DFT results

r²SCAN run on 4H-SiC in P63mc, interstitial Cr, 4H polytype, charge +1, 1 unpaired electron finished: on-site spring constant k_min of chromium in the most compliant direction = 22.0 eV/Å², intermediate principal on-site spring constant k_mid of chromium = 32.2 eV/Å², Cr self-force constant along the stiffest principal axis = 32.2 eV/Å²
HSE06 run on zinc blende boron phosphide in No. 216, B-site Cr (CrB), defect charge of -1 (remark: from a small supercell, whose images affect the defect strongly) finished: isotropic on-site force constant of Cr = 26.3 eV/Å²